Calculated properties

monoclinic Hf2Rh3Al9 (space group C2/c) by r2SCAN meta-GGA -> states at the Fermi level per eV per atom of its element (Hf 5d) 0.36, states at the Fermi level per eV per atom of its element (Rh 4d) 0.085, states at the Fermi level per eV per atom of its element (Al 3p) 0.044
Ba2SnGe3 (space group Fmmm) by r2SCAN meta-GGA -> states at the Fermi level per eV per atom of its element (Ba 5d) 0.37, states at the Fermi level per eV per atom of its element (Sn 5s) 0.077, states at the Fermi level per eV per atom of its element (Sn 5p) 0.36, states at the Fermi level per eV per atom of its element (Ge 4s) 0.093, states at the Fermi level per eV per atom of its element (Ge 4p) 0.35